monoclinic CuMg₂InSe₄ (#8) was studied in r²SCAN+rVV10, where its compression modulus equals 55 GPa.

monoclinic Mo₄PdInN₂ (#10) was studied in r²SCAN, where its compression modulus equals 238 GPa.

Within r²SCAN+rVV10, rhombohedral CdPd₂Te₆ (#148) is found to have a compression modulus of 57 GPa.

Within r²SCAN, hexagonal ZrTaN₃ (#185) is found to have a compression modulus of 232 GPa.

monoclinic Bi₂Cu₄O₅ (#5) was studied in r²SCAN, where its compression modulus equals 46 GPa.

Within r²SCAN, Ga4RhN5 (P-4m2) is found to have a compression modulus of 195 GPa.

NaHfTa4Bi (P4/nmm) was studied in r²SCAN+rVV10, where its compression modulus equals 68 GPa.

monoclinic CuH₂S₄ (#12) was studied in r²SCAN+rVV10, where its compression modulus equals 22 GPa.

hexagonal MgTa₂N₃ (#193) was studied in r²SCAN, where its compression modulus equals 295 GPa.

Within r²SCAN+U, orthorhombic La₂TiO₅ is found to have a compression modulus of 125 GPa.

trigonal KTa₆Se₈ (#147) was studied in r²SCAN, where its compression modulus equals 89 GPa.

Within r²SCAN+rVV10, spinel CdSc₂Se₄ is found to have a compression modulus of 67 GPa.

Within r²SCAN, CeYN2 (R-3m) is found to have a compression modulus of 143 GPa.

Within r²SCAN, orthorhombic Ta₁₇SbN₃₀ (#38) is found to have a compression modulus of 254 GPa.

Within r²SCAN+rVV10, monoclinic SbTe₅ (#10) is found to have a compression modulus of 44 GPa.

Ni2MoO6 (P-31m) was studied in r²SCAN+U, where its compression modulus equals 216 GPa.

monoclinic Cu₃POSe₃ (#8) was studied in r²SCAN, where its compression modulus equals 52 GPa.

Within r²SCAN, monoclinic Sn₂Ta₂O₇ (#13) is found to have a compression modulus of 35 GPa.

Sr3Ta4O12F2 (R-3m) was studied in r²SCAN, where its compression modulus equals 145 GPa.

tetragonal NaCaMgCo₂Ge₂ (#129) was studied in r²SCAN+rVV10, where its compression modulus equals 28 GPa.

Ba10As2Se7 (P21/c) was studied in r²SCAN, where its compression modulus equals 34 GPa.

orthorhombic Cr₃Si₅B (#63) was studied in r²SCAN, where its compression modulus equals 212 GPa.

trigonal Ti₄NbSe₈ (#164) was studied in r²SCAN, where its compression modulus equals 59 GPa.

Within r²SCAN, rhombohedral CaZrSb₂ (#166) is found to have a compression modulus of 59 GPa.